formula; space group; method; modulus of rigidity [GPa]; elastic modulus [GPa]; Poisson ratio (ν); ρ [g/cc]; bulk modulus under hydrostatic loading [GPa]; A^U; measured
Hf₃NiPt₂Al₃; No. 189; r²SCAN; 86.6; 222; 0.28; 11.7; 170; 0.47; -
TaMnRuAl; No. 216; r²SCAN; 115; 294; 0.27; 10.7; 216; 0.10; -
spinel mercury chromium sulfide; -; r²SCAN; 34.0; 90.5; 0.33; 5.27; 88.6; 0.62; density 5.32 g/cm³ (spinel)
MgFeScO₄; No. 74; r2SCAN+U; 82.1; 213; 0.30; 4.03; 173; 0.20; -
CoVS₃; No. 11; r2SCAN+rVV10; 58.4; 141; 0.21; 4.43; 77.4; 0.53; -
CsMg₂P₃O₁₀; No. 60; r²SCAN; 22.7; 59.9; 0.32; 3.04; 51.5; 0.90; -
m-silver dimolybdate; -; r²SCAN; 18.2; 50.0; 0.37; 5.82; 64.6; 0.56; -
Hf4FeCoP2; Pm; r²SCAN; 94.4; 238; 0.26; 11.4; 164; 0.36; -
K₃La(AsO₄)₂; No. 4; r²SCAN; 24.8; 63.7; 0.29; 3.98; 48.2; 0.35; -
MgIr2Ge; P4/mmm; r²SCAN; 77.4; 207; 0.34; 14.1; 209; 1.7; -
Ti₂Pt₂InBi; No. 122; r²SCAN; 49.6; 132; 0.34; 10.9; 135; 0.08; -
ErIr₃B₂; No. 191; r²SCAN; 136; 350; 0.28; 16; 268; 0.38; ErIr3B2 (C2/m): density 16.16 g/cm³ (calculated from unit cell, X-ray diffraction)